First-principles data

| crystal | case | method | remark | result |
|---|---|---|---|---|
| gaseous Rh(OMe) | name: methoxorhodium | B2GP-PLYP-D3(BJ)//ωB97X-D3(BJ) | not checked against measurements; a ground state's spin is unsure; not a one-electron transition, so may not be a spectrum's first strong band | VDE (anion) 1.08 eV |
| gaseous benzotriazole | - | B2GP-PLYP-D3(BJ)//ωB97X-D3(BJ) | not checked against measurements; more diffuse functions might bind the anion more; the ion is at best metastable | VDE (anion) -0.14 eV |
| gaseous Zr(NH2)2 | name: diamidozirconium | CCSD(T)//ωB97X-D3(BJ) | not checked against measurements | VDE (anion) 0.71 eV |
| gaseous ReI5 | name: rhenium pentaiodide | PBE0-D3(BJ)//ωB97X-D3(BJ) | not checked against measurements; includes a large, rough spin-orbit shift; probably a little low, as the bonds to iodine come out too short | VDE (anion) 3.91 eV |
| gaseous Fe(CO)3(SMe2) | name: tricarbonyl(dimethyl sulfide)iron | r²SCAN-D4//ωB97X-D3(BJ) | not checked against measurements | VDE (anion) 2.02 eV |
| gaseous Fe(CO)3(PH3) | name: tricarbonyl(phosphine)iron | PBE0-D3(BJ)//ωB97X-D3(BJ) | not checked against measurements; the double hybrid and the other functionals disagree | VDE (anion) 2.17 eV |
| gaseous InMe3(NHMe2) | name: (dimethylamine)trimethylindium | r²SCAN-D4//ωB97X-D3(BJ) | not checked against measurements; the ion is at best metastable | VDE of the anionic complex of weakly interacting fragments 1.18 eV |
| gaseous MoCp2Me2 | name: bis(cyclopentadienyl)dimethylmolybdenum | ωB97M-V//ωB97X-D3(BJ) | not checked against measurements; spin-contaminated | VDE (anion) 1.01 eV |